Calculated properties

[DD-PBE0 on HSE06 geometries] α-GaN, Li–S complex (Li_{Ga}–S_{N}), charge 0, spin 1/2, about Cs symmetry, nucleus: Ga with 4 N at 1.94 to 1.96 Å, 3.51 Å from the atom with the most spin, mean of 2 alike: quadrupole coupling eQVzz/h of ⁶⁹Ga = 3.84 MHz, net spin on the atom (in its Voronoi cell) = -0.001 electrons
[DD-PBE0 on HSE06 geometries] beta-Ga2O3, Ca–N complex (Ca_{Ga}–N_{O}), charge +3, spin 1/2, on the O site with 3 Ga at a mean 1.91 Å and the Ga site with 6 O at a mean 2.00 Å, about C1 symmetry, nucleus: Ga with 4 O at 1.78 to 2.02 Å, 2.76 Å from the atom with the most spin: quadrupole coupling eQVzz/h of ⁶⁹Ga = 60.6 MHz, net spin on the atom (in its Voronoi cell) = 0.009 electrons